Computed values

α-silicon nitride [P31c, no. 159], As_i by DD-RSH-CAM (remark: a lower state may be missing; this method missed its lab check) → (3+/2+) thermodynamic transition level above the valence band edge 1.21 eV, (3+/2+) thermodynamic transition level below the conduction band edge 6.04 eV, (2+/+) thermodynamic transition level above the valence band edge 2.64 eV, (2+/+) thermodynamic transition level below the conduction band edge 4.61 eV, (+/0) thermodynamic transition level above the valence band edge 3.32 eV, (+/0) thermodynamic transition level below the conduction band edge 3.94 eV
wurtzite gallium nitride [P6_3mc, no. 186], Mo_i, in its lowest form at each charge by DD-r2SCAN (remark: not checked against measurements) → (3+/2+) thermodynamic transition level above the valence band edge 1.81 eV, rate of change with pressure of ET − EV for the (+3/+2) level -7 meV/GPa, d[EC − ε(+3/+2)]/dP 44 meV/GPa